First-principles data

With DFT-PBE, we obtain for a (100) slab of MgHg2Zn3O6 in C2 (15.2 Å thin film) a calculated lowest direct band-gap energy E_dir of 0.480 eV.

With HSE06@PBE, we obtain for a freestanding sheet of rhombohedral molybdenum disulfide (4-layer) a calculated band-gap energy of 1.39 eV.